Calculated properties

Formula	System	Theory	Remark	Result
low-density amorphous InGaZnO₄ (5.24 g/cm³)	O atom (bonded to 2 In and 1 Ga; 1.64 Å from the defect) at interstitial H (charge -1; as a hydroxyl; nearest metals Ga at 2.5 Å, In at 2.6 Å, In at 2.9 Å, Ga at 2.9 Å and In at 3.0 Å)	r2SCAN	such values missed their lab check; a learned potential made the glass; metals trap two of the electrons, and in HSE06 such forms are almost never as stable as charge +1; includes a lasting rearrangement of the glass; the sign means little, as η is near 1	quadrupole coupling C_Q of ¹⁷O 2.77 MHz; field-gradient asymmetry η 0.93
borophosphosilicate glass with three B and two P to 14 Si (modelled as Si28B6P4O75)	reaction P-O + NH3 → P-NH2 + H-O of one molecule with one P-O bond, at one 1.58 Å bond picked as typical, with the attacked P bonded to 4 O, and the leaving O to 1 B and 1 P at an angle of 140° to the bond, with the molecule beside it, before it reacts	r2SCAN+rVV10	the glass is a bond-switching model; other bonds change too	Bader charge of the attacked P 3.76 e; Bader charge of the leaving O -1.57 e; Bader charge of the molecule's N -1.41 e; Bader charge of the transferred H 0.42 e
charge-compensated Mo-doped polar orthorhombic ZrO₂ (Pca2_1) with Mo on 12.5% and vacancies on 6.25% of the cation sites	zero stress, one Zr₂₆Mo₄O₆₄ SQS supercell, best unconstrained minimum-energy path found for switching 32 f.u.	HSE06 on r2SCAN+rVV10 geometries	-	calculated band gap (at the transition state) 3.6 eV
Ga₂O₃ (amorphous)	O atom (bonded to 3 Ga; 3.71 Å from the defect) at an O vacancy holding two H (charge +2; as one H on metal and a hydroxyl; the missing O was bonded to 4 Ga; nearest metals Ga at 1.8 Å, Ga at 2.1 Å, Ga at 2.2 Å, Ga at 2.4 Å and Ga at 3.3 Å)	LAK on r2SCAN geometries	such values missed their lab check; a learned potential made the glass	quadrupole coupling C_Q of ¹⁷O 5.72 MHz